Computed values

DFT-HSE06 gives AuCs$_{5}$P$_{2}$ (R$\bar{3}$m, No. 166) a C$_{44}$ of 3.72 GPa, a Poisson's ratio (Hill) of 0.337, a longitudinal sound velocity v$_{l}$ (polycrystalline) of 2.270 km/s, an aggregate shear-wave velocity V$_{S}$ of 1.127 km/s and a Debye temperature from elastic constants of 111.4 K. MS-B86bl gives SnInCa$_{4}$Ge$_{4}$ (P4/m, No. 83) a density of states within about 0.4 eV of the Fermi energy of 0.404 states/eV per atom. DFT-PBEsol gives Sc4RhPd2Ga (R-3m) a density of states within about 0.4 eV of the Fermi energy of 0.635 states/eV per atom. optB88-vdW predicts that a substitutional Ge impurity at the Mo site (GeMo) (site 1 of 2) in δ3-molybdenum mononitride (1 in 16) has a density of states within about 0.4 eV of the Fermi energy of 0.452 states/eV per atom. DFT-r2SCAN gives a neutral Zn-on-Cd antisite in CdZn3S3Se (Amm2) (32-atom cell) a mean outward NN displacement Δr around the defect of -0.153 Å and a greatest distance moved by any host atom of 0.162 Å. HLE17 gives Ru$_{2}$Y$_{5}$O$_{12}$ (C2/m, No. 12) (remark: doubtful: differences from other cells or methods may come from unequal k-meshes, smearings or other settings) a maximum site-projected spin moment of 1.800 μ_B. SG4 predicts that a substitutional Te impurity at the Si site (TeSi) in B20 ruthenium monosilicide (1 in 16) has a substitution energy E$_{sub}$ of 3.1 eV. DFT-r2SCAN predicts that a (110)-oriented surface of AsBr6Fr2Na (Fm-3m, cubic) (film thickness 7.8 Å) has a valence band maximum below the vacuum level of 6.3 eV. DFT-r2SCAN predicts that Ni$_{3}$PdCo$_{2}$Fe$_{6}$ (P2/m, No. 10) has a density of states within about 0.4 eV of the Fermi energy of 0.750 states/eV per atom, a spin polarization near E$_{F}$ of -64.38 % and a maximum site-projected spin moment of 2.904 μ_B. DFT-r2SCAN predicts that a substitutional O impurity at the C site (OC) in tetragonal yttrium dicarbide (1 in 16) has a substitution energy E$_{sub}$ of -2.2 eV. DFT-PBEsol gives a substitutional Ni impurity at the Mn site ($\mathrm{Ni_{Mn}}$) in Mn$_{3}$V$_{4}$GdO$_{12}$ (Im$\bar{3}$, No. 204) (1 in 6) a density of states within about 0.4 eV of the Fermi energy of 0.679 states/eV per atom, a spin polarization near E$_{F}$ of 13.78 %, a total magnetization of the cell of 47.49 μ_B and a maximum site-projected spin moment of 6.916 μ_B. DFT-HSE06 gives a neutral vacancy on the Sc sublattice (VSc) (site 3 of 4) in In$_{3}$Sc$_{4}$YN$_{8}$ (Pm, No. 6) (32-atom cell, from the pure elements) (remark: doubtful: it includes the strain energy of another functional's geometry) a ΔE$_{f}$ of 10.5 eV. DFT-PBEsol predicts that ordered FrCl$_{0.4}$I$_{0.6}$ (C2/m, No. 12) (remark: doubtful) has a reciprocal of the direction-averaged inverse hole effective mass of 1.504 m0. HSE06+D3(BJ) predicts that a substitutional Si impurity at the Se site (SiSe) (site 1 of 2) in tantalum(IV) selenide (Cm, No. 8) (1 in 24) has a density of states within about 0.4 eV of the Fermi energy of 0.326 states/eV per atom. AM05 predicts that the (100) surface of AuCs$_{5}$Br$_{4}$ (I4/mmm, No. 139) (10.2 Å film) has a valence band maximum below the vacuum level of 4.1 eV. SevenNet-0 (machine-learned potential) predicts that a substitutional Cu impurity at the Co site (CuCo) in AlFeCo$_{2}$ (Fm$\bar{3}$m, No. 225) (1 in 16) has a substitution energy E$_{sub}$ of 0.9 eV. DFT-r2SCAN gives neutral antisite Ge on the Ni sublattice (GeNi) (11-fold site) in Ni$_{3}$HfGe$_{2}$ (P6$_{3}$/mmc, No. 194) (36-atom cell, from the pure elements) a ΔE$_{f}$ of 1.9 eV. DFT-PBEsol predicts that the (100) surface of Al$_{2}$GaPAs$_{2}$ (Immm, No. 71) (5.4 Å film) has a specific surface energy of 1.0 J/m^2. DFT-HSE06 gives a substitutional Pd impurity at the Ag site (PdAg) in ZnAgBa$_{4}$ (P4/mmm, No. 123) (11.1% Pd) a density of states within about 0.4 eV of the Fermi energy of 0.905 states/eV per atom. PET-OMat-S (machine-learned potential) predicts that Sc2TiZn6 (P6/mmm) has a wavenumber of the lowest-lying optical phonon at the Brillouin zone centre (negative if imaginary) of 89.63 cm^-1. DFT-PBEsol gives a neutral Si vacancy (site 5 of 5) in GeSi5 (P2) (48-atom cell, Ge-rich) a ΔE$_{f}$ of 3.3 eV. r2SCAN+rVV10 predicts that a substitutional Co impurity at the Ni site (CoNi) in NiTi$_{3}$ (Pm$\bar{3}$n, No. 223) (1 in 8) has a density of states within about 0.4 eV of the Fermi energy of 1.236 states/eV per atom. DFT-PBEsol predicts that Pb substituting for Ge in LaPtGeSi (P21/m) (1 in 8) has a substitution energy E$_{sub}$ of 1.1 eV. DFT-PBEsol gives ZnCa$_{3}$ (Pnma, No. 62) a ΔH$_{f}$ of -0.1 eV/atom. r2SCAN+D3(BJ) gives a neutral Ti-on-Pt antisite (site 1 of 2) in TiPt3Te8 (P-3m1) (36-atom cell) a mean outward NN displacement Δr around the defect of 0.067 Å and a greatest distance moved by any host atom of 0.123 Å. vdW-DF-cx gives a substitutional Ge impurity at the P site (GeP) in nickel phosphorus triselenide (C2/m, No. 12) (1 in 6) (remark: not the ground state; doubtful: the moment doesn't fit the electron count, so bands are partly filled on this k-mesh) a computed electronic gap between occupied and empty levels of 0.000 eV. EAM (force field) predicts that the (110) surface of Pt$_{4}$W (I4/m, No. 87) (8.8 Å film) has a specific surface energy of 2.3 J/m^2. r2SCAN+D3(BJ)-ATM gives the (010) surface of Ca$_{2}$SrTe$_{3}$ (Immm, No. 71) (9.6 Å film) a valence band maximum below the vacuum level of 4.8 eV. DFT (LDA) gives the (100) surface of HgP$_{2}$ (Pna2$_{1}$, No. 33) (19.6 Å film) a valence band maximum below the vacuum level of 5.0 eV. optB88-vdW gives a neutral O vacancy (next to 3 Mg and 1 Si) in Mg4SnSiO8 (C2/m) (28-atom cell) a computed largest spacing between adjacent energy levels near the Fermi level of 1.524 eV and a computed electronic gap between occupied and empty levels of 0.988 eV. DFT-PBEsol gives the (100) surface of La2Ni2Ga (P4/mbm) (10.8 Å film) a density of states within about 0.2 eV of the Fermi energy of 0.813 states/eV per atom. DFT (LDA) gives a substitutional I impurity at the S site (IS) (site 1 of 2) in 4Hb-tantalum disulphide (1 in 24) (remark: doubtful: it includes the strain energy of another functional's geometry) a substitution energy E$_{sub}$ of 0.8 eV.